At the r²SCAN level, an O atom (bonded to 1 In, 1 Ga and 1 Zn; 3.50 Å from the defect) at an O vacancy holding two H (charge 0; as two H on metals; the missing O was bonded to 4 In; nearest metals In at 2.1 Å, In at 2.3 Å, In at 2.3 Å, In at 2.5 Å and Zn at 3.5 Å) in amorphous InGaZnO4 of low density (5.53 g/cm³) (remark: such values missed their lab check; a learned potential made the glass; the structure isn't a minimum in HSE06) shows a ¹⁷O NMR quadrupolar coupling parameter C_Q of 5.71 MHz and an asymmetry parameter of the nuclear quadrupole interaction of 0.23.